DFT results

Crystal; Case; Theory; Remark; Result
reaction RhCp(CO)2(g) + 3/2 SiH2Cl2(g) → RhSi(s) + CpH(g) + 1/2 SiCl2(g) + 2 CO(g) + 2 HCl(g); -; RPBE//rev-vdW-DF2; this method missed its lab check, putting depositions too far uphill; "electronic reaction energy 1.86 eV; reaction free energy with each gas at 1 bar (200 °C) -0.18 eV; reaction free energy with each gas at 1 bar (300 °C) -0.58 eV; reaction free energy with each gas at 1 bar (400 °C) -0.98 eV"
bare C54-phase TiSi2(001); reaction HfCpCl3 → HfCl3* + C5H5* (HfCpCl3 = trichloro(cyclopentadienyl)hafnium), A = 1.57 nm² per cell; r2SCAN+rVV10; "other bonds change too; the slab has a lower form"; "Bader charge of the reacting Ti atom at the transition state 1.36 e; Bader charge of the reacting Hf atom at the transition state 1.76 e"